1. metal-ferroelectric-metal stack of (001)-oriented Pca2_1 Hf<sub>0.5</sub>Zr<sub>0.5</sub>O<sub>2</sub> and W(001) electrodes at zero bias, 8 cation monolayers, no alloy disorder, single-domain state, abrupt contacts to bcc W strained onto the film, P defined relative to centrosymmetric cubic fluorite: PBEsol on r2SCAN+rVV10 geometries (remark: the same calculation in HSE06 missed its lab check; the electrode is strained by up to 5.2%) n-type SBH (polarization away from the interface) 1.18 eV, electron SBH at the interface on the head side of the polarization vector 1.37 eV, hole injection barrier at the electrode from which the polarization points away 2.85 eV, depth of the valence-band maximum below the electrode Fermi level (P toward the interface) 2.66 eV
2. 4H-silicon carbide (P6<sub>3</sub>mc), Be substituting for C (Be<sub>C</sub>), C_k site, net magnetic moment 1 μB when the charge is -1 and 0 μB when it is -2: HISS (remark: the same atoms are lower as another defect) offset ΔQ of the potential energy curve minima for charge states -1 and -2 0.96 amu^½ Å, maximum displacement of any atom between the q = -1 and q = -2 geometries 0.08 Å